Calculated properties

regular bond between two silicon atoms near the Si(001)/SiO2 interface, 0.2 Å into the amorphous SiO2 from interface 2, total charge +1, reaction: Si-H-Si → Si-Si + H on a nearby anion | HISS + transition-state theory with a kT/h prefactor (remark: one path at one site in one model; the products have a lower arrangement; not checked against measurements) | log10 k_r (s⁻¹, ZPE-corrected, T = 125 °C) -2.8 | log10 k_r (s⁻¹, ZPE-corrected, T = 400 °C) 3.9
C dangling bond back-bonded to three Si atoms near the interface of SiO2 on the polar faces of 4H-SiC (model 4), 0.8 Å into the 4H-SiC from interface 2, the C face, (000-1), of 4H-SiC against SiO2, total charge 0, reaction: C• + H2 → C-H + H | RPBE + transition-state theory with a kT/h prefactor (remark: one path at one site in one model; the products have a lower arrangement; the same calculation in HSE06 missed its lab check) | log10 k_r (s⁻¹, ZPE-corrected, T = 125 °C) 8.7 | log10 k_r (s⁻¹, ZPE-corrected, T = 400 °C) 10.7